Calculated properties

1. Cs3DyY2S6 in C2/m: r2SCAN+rVV10 electron density of states mass 1.2 m_e, effective density of conduction states at 300 K 3.2e+19 per cm³, distance to the next conduction band 0.57 eV, hole mass 1.0 m_e, hole density of states mass 1.9 m_e, effective density of valence states at 300 K 6.8e+19 per cm³
2. KCd2Zn2P3 in R-3m: r²SCAN mean Bader charge (K) 0.79 e, mean Bader charge (Cd) 0.57 e, mean Bader charge (Zn) 0.65 e, mean Bader charge (P) -1.08 e